compound  space group  system  method  remark  energy of substitution [eV]
SnSi3  P3m1, #156  As atom occupying a Sn lattice site (AsSn) (site 2 of 2), 1 in 8  HSE  -  0.16
SiC2N4  Pn-3m, #224  Pt atom occupying a Si lattice site (PtSi), 1 in 8  r²SCAN  -  9.39
ZrTi3N4  I4/mmm  B substituting for N (next to 4 Ti and 2 Zr), 1 in 16  MS1  doubtful: it includes the strain energy of another functional's geometry  2.40
La6SbBi5  C2/m, #12  As atom occupying a Bi lattice site (AsBi) (site 1 of 3), 1 in 15  SG4  doubtful: it includes the strain energy of another functional's geometry  -0.70
NaAuI4O12  P1  Si substituting for I (site 2 of 4), 1 in 8  GGA-PBEsol  -  -4.37
Ga4InAs4Sb  Imm2, #44  Se atom occupying a Sb lattice site (SeSb), 1 in 5  PET-OMat-S (machine-learned potential)  -  -0.75
Ga4Al4Te3Se5  P3m1  Sb substituting for Se (site 2 of 5), 1 in 20  HSE06+D3(BJ)  doubtful: it includes the strain energy of another functional's geometry  2.52
MnAl (manganese aluminum)  Pm-3m, #221  Hf atom occupying a Mn lattice site (HfMn), 1 in 16  PET-OMat-S (machine-learned potential)  -  1.16
NiAs-type titanium(II) selenide  -  In atom occupying a Ti lattice site (InTi), 1 in 18  MACE-MPA-0 (machine-learned potential)  -  2.80
Al8C3N4  R-3m, #166  O atom occupying a N lattice site (ON) (site 2 of 2), 1 in 12  HSE  doubtful: it includes the strain energy of another functional's geometry  -0.69
Hg3Cd3MgS7  P1, #1  Al atom occupying a Hg lattice site (AlHg) (site 1 of 3), 1 in 6  r2SCAN+D3(BJ)+SOC  doubtful: it includes the strain energy of another functional's geometry  -1.56
AlPdCaSi2  I-4m2, #119  As atom occupying a Si lattice site (AsSi), 1 in 18  HSE  -  -0.06
orthorhombic perovskite sodium uranate(V)  -  N atom occupying an O lattice site (NO) (4-fold site), 1 in 24  MACE-MPA-0 (machine-learned potential)  -  3.57
tetragonal silicon(IV) sulfide  -  Sn atom occupying a Si lattice site (SnSi), 1 in 16  HSE  -  1.03
NiCo4Fe3B4  Cm, #8  Mn atom occupying a Fe lattice site (MnFe) (next to 4 B, 5 Co, 3 Fe and 3 Ni), 1 in 9  r²SCAN  -  -0.42
D022 tantalum trialuminide  -  Re atom occupying an Al lattice site (ReAl) (site 1 of 2), 1 in 27  PET-MAD-S 1.6 (machine-learned potential)  -  1.94
Al2CuAg3  P3m1, #156  Zn atom occupying an Al lattice site (ZnAl) (site 2 of 2), 1 in 8  r²SCAN  -  -0.06
thortveitite (scandium pyrosilicate)  -  H atom occupying an O lattice site (HO) (site 3 of 3), 1 in 21  MACE-MPA-0 (machine-learned potential)  -  4.71
NiCl2  P63mc  S substituting for Cl (site 2 of 2), 1 in 16  PET-OMat-S (machine-learned potential)  doubtful: it includes the strain energy of another functional's geometry  1.57
Ga2GeO5  Pnnm  P substituting for O (site 2 of 4), 1 in 20  MACE-MPA-0+D3(BJ) (machine-learned potential)  -  5.15
Zn7CdS8  Pm, #6  Hg atom occupying a Zn lattice site (HgZn) (site 4 of 7), 1 in 14  r²SCAN  -  1.69
cubic double perovskite strontium aluminum tantalate  -  Na atom occupying a Ta lattice site (NaTa), 1 in 4  r²SCAN  doubtful: it includes the strain energy of another functional's geometry  14.17
YGd3O6  R-3, #148  Ti atom occupying an Y lattice site (TiY) (site 2 of 2), 1 in 4  r²SCAN  doubtful: the run may have ended in a false, metastable or unconverged electronic or spin state  2.54
B2 AlPd  -  Bi atom occupying a Pd lattice site (BiPd), 1 in 16  rev-vdW-DF2  doubtful: it includes the strain energy of another functional's geometry  4.45
Cu2AgPt  P4/mmm, #123  Li atom occupying an Ag lattice site (LiAg), 1 in 8  GGA-PBEsol  -  -0.40
HfCo2Si2  I4/mmm, #139  Na atom occupying a Hf lattice site (NaHf), 1 in 5  DFT-LDA  doubtful: it includes the strain energy of another functional's geometry  2.77
fergusonite lanthanum orthoniobate  -  Au atom occupying a Nb lattice site (AuNb), 1 in 4  GGA-PBEsol  doubtful: the cells may differ in a second way, such as a distortion that only some of them made, so their differences needn't come from the stated change  11.36
rhombohedral potassium metaniobate  R3m, #160  Cd atom occupying a Nb lattice site (CdNb), 1 in 7  r2SCAN+rVV10  -  11.74
NiSi2 (nickel disilicide)  Fm-3m, #225  Be atom occupying a Ni lattice site (BeNi), 1 in 8  r²SCAN  -  2.27
HfCaK2Se4  P2/m, #10  Sr atom occupying a K lattice site (SrK) (site 2 of 2), 1 in 8  optB88-vdW  doubtful: it includes the strain energy of another functional's geometry  -1.28
beta-GaSe  P63/mmc  Ru substituting for Ga, 1 in 16  GGA-PBEsol  doubtful: it includes the strain energy of another functional's geometry  2.86
chalcopyrite silver thioaluminate  -  Pd atom occupying an Al lattice site (PdAl), 1 in 8  r²SCAN  -  4.26